First-principles data

PBE+D3(BJ) predicts that monoclinic InTe$_{4}$V (P2/m, #10) has a minimum first-shell coordination distance d$_{min}$ of Te of 2.658 Å and a first-shell Te bond distance (max.) of 2.964 Å.
PBE+D3(BJ) gives monoclinic indium monotelluride (InTe) (C2/m, #12) a minimum first-shell coordination distance d$_{min}$ of Te of 2.905 Å and a first-shell Te bond distance (max.) of 2.930 Å.
GGA-PBEsol predicts that monoclinic PtSTe (Cm, #8) has a minimum first-shell coordination distance d$_{min}$ of Te of 2.623 Å and a first-shell Te bond distance (max.) of 2.674 Å.
r2SCAN+D3(BJ) predicts that monoclinic ordered MoS$_{0.5}$SeTe$_{0.5}$ (P2$_{1}$/m, #11) has a minimum first-shell coordination distance d$_{min}$ of Te of 2.711 Å and a first-shell Te bond distance (max.) of 2.718 Å.